Simulation summary

zinc-blende gallium monoarsenide, interstitial tungsten atom (W_i), charge +3, spin 3/2, about Td symmetry, nucleus: As with 4 Ga at 2.51 to 2.53 Å and 1 W at 2.81 Å, 2.81 Å from the atom with the most spin, mean of 6 alike
functional: HSE06
remark: the isotropic part lacks core polarization; in a test radical the isotropic part was over 25% off the all-electron value
⁷⁵As principal hyperfine coupling constant of smallest magnitude: -4.01 MHz
⁷⁵As hyperfine principal component A2 (ordered by magnitude): -15.4 MHz
principal HFCC A(⁷⁵As), greatest in magnitude: 26.9 MHz